Computed values

HSE06+BSE gives inverse spinel Mg2TiO4 (space group Imma) a binding energy of the lowest direct exciton of 1.222 eV, an energy of the lowest bright exciton of 3.205 eV and a refractive index at 589 nm with excitons of 2.069. In the lab, Mg2TiO4 (cubic, Fd-3m) shows a refractive index of 1.959 (at 589 nm).
HSE06+BSE predicts that RbYLuF7 (space group Amm2) (remark: doubtful) has a binding energy of the lowest direct exciton of 3.882 eV, an energy of the lowest bright exciton of 5.413 eV and a refractive index at 589 nm with excitons of 1.543.